First-principles data

According to HSE06-D3(BJ)//r2SCAN+rVV10, the reaction AlCl3(g) + H* → AlCl2* + HCl(g) (exchange with a surface group; the molecule's Cl atom bonds to the surface group's H atom, and the rest of the molecule stays on the surface) at a surface N atom on H-covered InN(000-1) surface (H on three top atoms in four, 1.30 nm² cell) (remark: not checked against measurements) has a pre-reaction adsorption energy, negative when bound of -4.10 eV, a reaction energy from separated reactants to separated products of -0.70 eV, a reaction energy excluding product desorption (separated reactants to adsorbed products) of -1.13 eV and an E_des (product) of 0.43 eV.
At the r2SCAN+rVV10 level, the ligand transfer F* + BCl3 → Cl* + BFCl2, which hands Cl to a top Hf atom (originally bonded to 6 F) on amorphous-phase HfOF2 (1.39 nm² cell) (remark: not checked against measurements; one site of one small amorphous model) shows a binding energy of the reactant on the surface before reaction (negative if bound) of -0.69 eV, a reaction energy from the separated reactants to the separated products of -0.34 eV, an E(adsorbed products) − E(separated reactants) of -0.70 eV and a reaction energy of the product desorption step of 0.36 eV.
At the r2SCAN+rVV10 level, the ligand transfer F* + BCl3 → Cl* + BFCl2, which hands Cl to a top Al atom (originally bonded to 5 F) on amorphous-phase AlF3 (1.39 nm² cell) (remark: not checked against measurements; one site of one small amorphous model) shows a binding energy of the reactant on the surface before reaction (negative if bound) of -0.72 eV, a reaction energy from the separated reactants to the separated products of -0.28 eV, an E(adsorbed products) − E(separated reactants) of -0.98 eV and a reaction energy of the product desorption step of 0.70 eV.
At the HSE06-D3(BJ)//r2SCAN+rVV10 with a CCSD(T) cluster correction level, the reaction O-SiH2(NHtBu)* + MeOH → O-SiH2(OMe)* + tBuNH2 (co-reactant's ligand exchange; following O-H* + SiH2(NHtBu)2 → O-SiH2(NHtBu)* + tBuNH2; the grafted Si is bonded to one O of the surface) on α-cristobalite SiO2(101) at a hydroxyl coverage of 4.9 nm⁻² (one OH per silanol Si) (1.63 nm² cell) (remark: not checked against measurements) shows a reactant Ead (negative for exothermic adsorption) of -0.82 eV and a reaction energy from separated reactants to separated products of -0.17 eV.